Computed values

Calculations on F2 Mg1 P2 Sr2 Zn1 in P2₁/m (superlattice with 2/2 periodicity) with DD-r2SCANH yield a median energy of the optical transitions of 5.913 eV.
Calculations on zinc-blende GaSb with PBEsol yield a volume of 29 Å³ per atom.
Calculations on Fe2 Mo1 Pt4 W1 in P4/mmm (superlattice with 1/1 periodicity) with LDA (remark: doubtful) yield a magnetocrystalline anisotropy (positive for an easy axis) of 0.163 meV/atom and a magnetocrystalline anisotropy per volume (positive for an easy axis) of 1.885 MJ/m³.
With MN15-L, we obtain for S1 Se6 Te1 Ti4 in Pm a calculated band gap of 0.0 eV.
Calculations on L12 TiPd₃ with PBEsol yield a density of states within about 0.4 eV of the Fermi level of 0.865 states/eV per atom.
Calculations on Cu2 Mo1 Ta1 Ti2 in P2₁/m (superlattice with 2/2 periodicity) with EAM (force field) yield a volume of 16 Å³ per atom.
Calculations on Ca1 Mg1 O6 Sn2 in C2/m (superlattice with 2/2 periodicity) with DD-RSH-CAM yield a calculated band gap of 5.4 eV.
Calculations on Al3 Co2 Pt1 in P4/mmm with SevenNet-0 (machine-learned potential) (remark: doubtful: it relaxed to a cell whose proportions differ from the given one's by over 8%) yield a shear modulus (Hill average) of 39.91 GPa, a Young's modulus (Hill average) of 111.5 GPa, an elastic constant C11 of 206.6 GPa, an elastic constant C12 of 164.9 GPa, an elastic constant C13 of 164.2 GPa and an elastic constant C33 of 214.8 GPa.